Calculated properties

## hafnium osmium germanide HfOsGe [P-62m]
r2SCAN results
remark: not checked against measurements; the lattice has imaginary phonons at 295 K in one or more functionals
share of the projected density of states at the Fermi level (Hf s orbitals): 1 %
share of the projected density of states at the Fermi level (Hf p orbitals): 1 %
share of the projected density of states at the Fermi level (Hf d orbitals): 36 %
share of the projected density of states at the Fermi level (Os s orbitals): 1 %
share of the projected density of states at the Fermi level (Os p orbitals): 2 %
share of the projected density of states at the Fermi level (Os d orbitals): 42 %

## titanium ruthenium phosphide TiRuP [P-62m]
r2SCAN results
remark: not checked against measurements; the lattice has imaginary phonons at 295 K in one or more functionals
share of the projected density of states at the Fermi level (Ti p orbitals): 1 %
share of the projected density of states at the Fermi level (Ti d orbitals): 56 %
share of the projected density of states at the Fermi level (Ru s orbitals): 1 %
share of the projected density of states at the Fermi level (Ru p orbitals): 2 %
share of the projected density of states at the Fermi level (Ru d orbitals): 31 %
share of the projected density of states at the Fermi level (P s orbitals): 1 %